Simulation summary

DFT (r2SCAN) run on Ba2Rh3IrGe4 (P-4m2) finished: real part of the dielectric function at 633 nm = 0.64, ε″(633 nm) = 14
r2SCAN+rVV10 run on tetragonal MnRbTe2 (I-4m2) finished: real part of the dielectric function at 633 nm = 3.0, ε″(633 nm) = 0.33
DFT (r2SCAN) run on tetragonal Al4Ga3AgSr2 (P-4m2) finished: real part of the dielectric function at 633 nm = 9.6, ε″(633 nm) = 25
DFT (r2SCAN) run on Y2NiGa7 (P4mm) finished: real part of the dielectric function at 633 nm = -3.5, ε″(633 nm) = 31